Simulation summary

According to HSE06 ΔSCF on r2SCAN+rVV10 geometries, a surface N atom (bonded to 2 Si, and to In of the adsorbate; 1.5 Å below the adsorbate-free surface's top heavy atom) beside the adsorbed product of the step N-InMe2* + NH3 → N-InMe(NH2)* + CH4 (earlier: InMe3 binds at N-H and loses Me as CH4) on β-Si₃N₄(0001) surface with 6.0 NH₂ and 6.0 NH groups per nm² (coverage 0.67 × 10¹⁴ cm⁻²) (remark: its lab check passed, but had no case like this; the product may have lower forms) has a N 1s core-level binding energy (CLBE, from the surface's pre-adsorption vacuum level, aligned to one measured peak) of 399.85 eV and a XPS chemical shift of N 1s from the substrate component of -0.58 eV.

At the r2SCAN ΔSCF on r2SCAN+rVV10 geometries level, an N atom (in C8H26N4Sn; bonded to H, 2 C and Sn; donating an H bond to O) of reacted Sn(NMe2)4 (turned into C8H26N4Sn (with H2 from the slab, on O)) on α-quartz SiO2(0001) with 9.7 geminal silanols per nm² (coverage 0.70 per nm²) (remark: its lab check passed, but had no case like this; other products may be lower) shows a N 1s core-level binding energy (CLBE, from the surface's pre-adsorption vacuum level, aligned to one measured peak) of 405.46 eV.

At the r2SCAN ΔSCF on r2SCAN+rVV10 geometries level, an N atom (bonded to 2 C and Hf) of intact adsorbed HfCp(NMe2)3 on O-covered Mo(110) (0.50 ML, threefold sites, 2×1) (coverage 0.89 × 10¹⁴ cm⁻²) (remark: its lab check passed, but had no case like this; at best metastable, as a reacted form is lower; the hole is probably overscreened in this small cell) shows a N 1s core-level binding energy relative to EF (calibrated against one experimental peak) of 397.81 eV.

According to r2SCAN ΔSCF on r2SCAN+rVV10 geometries, an N atom (bonded to 2 C and Sn, and to Si of the surface) of intact adsorbed Sn(NMe2)4 on clean Si(100)-p(2×2) surface with asymmetric dimers (coverage 0.85 × 10¹⁴ cm⁻²) (remark: its lab check passed, but had no case like this; at best metastable, as a reacted form is lower) has a N 1s core-level binding energy (CLBE, from the surface's pre-adsorption vacuum level, aligned to one measured peak) of 404.67 eV.